First-principles data

Within r²SCAN, LaNiO$_6$Br (P312, trigonal) (remark: not the ground state; doubtful: two programs disagree under PBEsol) is found to have a Voigt–Reuss–Hill shear modulus of 53.32 GPa, a polycrystalline Young's modulus (Hill) of 142.0 GPa, a stiffness matrix element C11 of 236.2 GPa, a stiffness matrix element C12 of 122.9 GPa, a stiffness matrix element C13 of 91.67 GPa and a largest local magnetic moment (spin contribution) of 1.657 μB.
Within HSE06, TaNb$_2$Mo$_8$ (C2/m, monoclinic) (+1% biaxial strain in the (001) plane) is found to have a density of electronic states g(E) within roughly 0.4 eV on either side of the Fermi level of 0.408 states/eV per atom, a strain energy of 3.464 meV/atom and a mean in-plane stress (negative in compression) of 3.545 GPa.